Computed values

klockmannite CuSe (space group P63/mmc), r2SCAN structure / LAK + Boltzmann transport with a constant mean free path (remark: the same calculation in r2SCAN missed its lab check; so anisotropic that a polycrystal's value can lie far from the mean) / ordinary weak-field Hall coefficient at 295 K (negative if electron-like) (field along a): 4.73 ×10⁻¹⁰ m³/C / ordinary weak-field Hall coefficient at 295 K (negative if electron-like) (field along c): 7.79 ×10⁻¹⁰ m³/C / ordinary weak-field Hall coefficient at 295 K (negative if electron-like) (averaged over directions): 5.75 ×10⁻¹⁰ m³/C
low-density amorphous InGaZnO4 (5.24 g/cm³), Zn atom (neighbours O at 1.92, 1.96, 2.04 and 2.21 Å; nearest metal Zn at 2.87 Å; 3.07 Å from the defect) at an O vacancy (charge +2; the missing O was bonded to 2 In and 2 Zn; nearest metals Zn at 2.3 Å, Zn at 3.1 Å, In at 3.1 Å and In at 3.2 Å) / r2SCAN ΔSCF (remark: not checked against measurements; a learned potential made the glass; without the cell's charged background, about 0.2 eV higher per unit of positive charge) / core-level Zn 2p binding-energy shift (relative to its element's mean in the defect-free film): 0.03 eV
zinc-blende AlP (space group F-43m, cubic), W interstitial defect / r2SCAN with HSE06 band edges (remark: a lower state may be missing; spin-orbit coupling matters here, and is left out; less sure for a partly filled d or f shell; a charge may not be stable; an unsure finite-size correction) / transition level above valence band (+3/+2): 0.18 eV / transition level below conduction band (+3/+2): 2.10 eV
Sn-substituted wurtzite ZnO (cation-site fraction 4.17%) with compensating cation vacancies (cation-site fraction 4.17%), zero external stress, random alloy modelled by one Zn44Sn2O48 SQS / DFT-r2SCAN (remark: not checked against measurements) / lattice constant a: 3.266 Å / lattice constant c: 5.139 Å
amorphous multicomponent oxide with In, Ga and Zn cations in a mole ratio of 3:1:1, Ga atom (bonded to 4 O; 2.91 Å from the defect) at interstitial H (charge -1; as a hydroxyl; nearest metals Ga at 2.3 Å, In at 2.5 Å, In at 2.5 Å, In at 2.8 Å and Ga at 2.9 Å) / HSE06 on r2SCAN geometries (remark: such values missed their lab check; a learned potential made the glass; it may ionize in a larger cell; metals trap two of the electrons, and in HSE06 such forms are almost never as stable as charge +1; includes a lasting rearrangement of the glass; the sign means little, as η is near 1) / quadrupole coupling C_Q of ⁷¹Ga: -15.9 MHz
interstitial O at the coincidence interface of Al-terminated θ-CuAl2(001) with TiN(001), one solute atom per 0.72 nm², matched at 1:4 surface cells, rotated by 0°, TiN strained by 0.3% and 0.3% / DFT-r2SCAN (remark: not checked against measurements; an idealized interface, with no sites tried inside the TiN) / free-surface segregation energy from an interstitial site in bulk CuAl2 (negative if bound) (solute on the TiN fracture surface): 0.77 eV
clean α-quartz SiO2(0001) terminated with Si–O–Si bridges, reaction MeOH → OMe* + H* (dissociative adsorption), 1.44 nm² supercell / HSE06-D3(BJ)//r2SCAN+rVV10 with a CCSD(T) cluster correction (remark: not checked against measurements) / adsorption energy before reaction (negative if bound): -0.25 eV
an isolated pair of neutral Sc and Sn atoms, lowest electronic state found / scalar-relativistic r2SCAN / highest occupied orbital energy (0.25 Å apart): -2.08 eV / highest occupied orbital energy (0.3 Å apart): -3.51 eV / highest occupied orbital energy (0.35 Å apart): -4.41 eV / highest occupied orbital energy (0.4 Å apart): -3.95 eV / highest occupied orbital energy (0.45 Å apart): -3.61 eV / highest occupied orbital energy (0.5 Å apart): -3.18 eV
gaseous OsOCl, name: chlorooxoosmium / ωB97M-V//ωB97X-D3(BJ) (remark: spin-contaminated) / change in the anion's energy on relaxing from the neutral's geometry: -0.25 eV
gas-phase reaction Ta(CH3)3Cl2 → Ta(CH3)2Cl2 + CH3 / optB88-vdW//PBE0-D3(BJ) (remark: not checked against measurements) / reaction enthalpy at 298 K: 253.5 kJ/mol
TiN(111), with a full layer of NH in the places of the next N versus amorphous HfO2 with 6.7 OH per nm², initial uptake of tetrakis(dimethylamido)hafnium with no inhibitor, precursor at 10 Pa / transition-state theory on r2SCAN+rVV10 (no better than guessing on published processes) (remark: this method missed its lab check on sticking probabilities; first steps on ideal surfaces, not a film's selectivity; one patch of a glass that a learned potential made; this approach missed its lab check on selectivity) / log10 of the uptake rate on NH-covered TiN over that on HfO2 (150 °C): -7.2 / log10 of the uptake rate on NH-covered TiN over that on HfO2 (250 °C): -7.5 / log10 of the uptake rate on NH-covered TiN over that on HfO2 (350 °C): -7.7
Ru/o-Hf0.5Zr0.5O2/Ru stack in short circuit ((111)-oriented Pca2_1 film, (0001)-oriented metal), 6 cation planes thick, ordered alloy, hcp Ru strained to fit the film, abrupt single-domain model, polarization counted from cubic fluorite, with 1/4 O removed for each outermost cation at its top interface, polarized away from the top interface / RPBE on r2SCAN+rVV10 geometries (remark: the same calculation in HSE06 missed its lab check) / electron barrier (interface that the polarization points away from): 1.48 eV / electron barrier (interface that the polarization points toward): 1.82 eV / hole barrier (interface that the polarization points away from): 2.65 eV / hole barrier (interface that the polarization points toward): 2.31 eV
gas-phase reaction SiCl(CH3)3 + Si(OH)(CH3)(OSiH3)2 → Si(CH3)(OSiH3)2(OSi(CH3)3) + HCl, second reactant: a molecular model of a silanol beside a methyl; surface modeled: a low-k organosilicate / transition-state theory with Eckart tunneling on ωB97M-V//ωB97X-D3(BJ) (remark: not checked against measurements) / log10 of the reaction probability per collision (100 °C, high-pressure limit): -21.0 / log10 of the reaction probability per collision (200 °C, high-pressure limit): -18.1 / log10 of the reaction probability per collision (300 °C, high-pressure limit): -16.3 / log10 of the reaction probability per collision (400 °C, high-pressure limit): -14.9
the gas-phase dissociative electron attachment e⁻ + nBuNH2 → nPr + CH2NH2⁻, parent molecule: butylamine / PBE0-D3(BJ)//ωB97X-D3(BJ) (remark: not checked against measurements) / thermochemical threshold energy at 0 K: 3.99 eV
fluorite-type CoSi2, migration of the Ga_Co–V_Co pair, path: the lowest for long-range travel / DFT-PBEsol (remark: not checked against measurements) / lowest principal value of the saddle's elastic dipole less the ground state's orientation average (positive if it expands the crystal): 4.2 eV / middle principal value of the saddle's elastic dipole less the ground state's orientation average (positive if it expands the crystal): 9.8 eV / highest principal value of the saddle's elastic dipole less the ground state's orientation average (positive if it expands the crystal): 11.1 eV
gas-phase ion-pair formation e⁻ + NiCp(OH) → NiCp⁺ + OH⁻ + e⁻ / r2SCAN-D4//ωB97X-D3(BJ) (remark: not checked against measurements) / thermochemical threshold energy at 0 K: 9.33 eV
AlN, Si atom occupying an Al lattice site adjacent to a B atom occupying an Al lattice site, charge +1, atom: B with 3 N at 1.55 Å, part of the defect / PBEsol ΔSCF on r2SCAN geometries (remark: such values missed their lab check, which had only other elements) / core-level B 1s binding-energy shift (relative to B on Al's site at charge 0): 0.55 eV
otherwise H-covered Si(001)-2×1, with one P atom just under the site, reaction SiH2Cl2(g) → SiH2Cl* + Cl* (dissociative adsorption) at the two atoms of one dimer (bare Si and bare Si), 2.36 nm² cell / HSE06-D3(BJ)//r2SCAN+rVV10 (remark: not checked against measurements; its electronic state is in doubt) / reaction energy (from the separated reactants to the product): -1.66 eV
reaction Cu(hfac)2* → Cu(CF3C(O)CC(CF3)O)(hfac)* + H* on Al-terminated θ-CuAl2(001) precovered with 15.9 Al per nm², 1.83 nm² cell, hfac: hexafluoroacetylacetonate / harmonic transition-state theory on r2SCAN+rVV10//rev-vdW-DF2 (remark: the same calculation in rev-vdW-DF2 missed its lab check on clean surfaces' barriers; only an estimate, as no saddle converged; may be too fast, as any rise to the separated fragments isn't counted) / log10 of the reaction probability per collision from the gas (300 °C): 0.0
clean (110) facet of Mo, reaction Ru(EtCp)2 → C14H17Ru* + H* (by C-H scission; Ru(EtCp)2 = bis(ethylcyclopentadienyl)ruthenium) at a full inhibitor layer of ethanol (bound by EtOH → C2H5O* + ½ H2; 5.9 per nm²), 1.54 nm² supercell / optB88-vdW//r2SCAN+rVV10 (remark: not checked against measurements) / reaction energy (from the separated reactants to the adsorbed products): -0.23 eV
hexagonal La2O3, H interstitial defect adjacent to a Si atom occupying a La lattice site, lowest formation energy configuration for each q / DD-r2SCAN (remark: not checked against measurements) / transition level above valence band (0/-2): 5.34 eV / pressure coefficient of the transition level's height above the valence band (0/-2): 26 meV/GPa / pressure coefficient of the transition level's depth below the conduction band (0/-2): -23 meV/GPa
dissociative ionization of gaseous InH(NH3) by electron impact to give InH + NH3⁺ + 2 e⁻ / CCSD(T)//ωB97X-D3(BJ) (remark: not checked against measurements) / thermochemical threshold energy at 0 K: 10.48 eV
surface reaction SiH3SiH2_ads → SiH3_ads + SiH2_ads over Ru(0001) / RPBE//rev-vdW-DF2 (remark: an adsorbate has partly split) / activation barrier from the adsorbed reactant: 0.32 eV
amorphous multicomponent oxide with In, Ga and Zn cations in a mole ratio of 1:3:6, Ga atom (bonded to 4 O at 1.79 to 1.91 Å), melt-quench model no. 3, without defects / DFT-r2SCAN (remark: such values missed their lab check; a learned potential made the glass) / quadrupole coupling C_Q of ⁷¹Ga: -18.3 MHz / field-gradient asymmetry η: 0.72